Calculations on LiCu₄PAs₂ (space group No. 123) (8 GPa) with PBE yield a mean density of states in a window of roughly ±0.2 eV centred on EF of 0.330 states/eV per atom.
With HSE06@PBE, we obtain for InAlO3 (space group Cm) a theoretical band gap of 3.6 eV.